| Compound | Space group | System | Theory | Remark | Solution energy relative to the elemental solute [eV] |
|---|---|---|---|---|---|
| tetragonal CaLa2Mg3 | P4/mmm | dilute Sn dopant | r²SCAN | it replaces Mg; with a chemical potential of -0.23 eV for the replaced atom | -1.81 |